Computed values

rhombohedral HfTiNi3W (R3m) / HSE06 / bulk modulus B_0: 198 GPa